Calculated properties

## Mo2Ti3Zn (No. 123)
PBEsol results
bulk modulus: 152 GPa